Calculated properties

At the RPBE-D3(0) on r2SCAN+rVV10 geometries level, one N atom on a free-standing graphene sheet bearing a Stone–Wales defect (remark: barely checked against measurements; bonds of the sheet break open; new bonds form within the sheet) shows an adsorption energy referenced to ½ N2, at the deepest site of 1.70 eV and a ΔE vs a pristine-sheet adatom (deepest site) of -2.68 eV.